First-principles data

Within HSE06, MgS [P3m1] is found to have a theoretical band gap of 4.16 eV.